DFT results

Cl5HgMnRb in C2/c
functional: r2SCAN+U+rVV10
hole effective mass at 7 degrees from the direction perpendicular to the bc plane: 1.3 m0
hole mass 7° off the c-axis: 5.5 m0

Li3Mg2O6Ru in C2/m
functional: r2SCAN
m_h* at 14° from [10−1]: 1.8 m0
m_h* at 15° from [101]: 4.6 m0
hole effective mass along [010]: 6.3 m0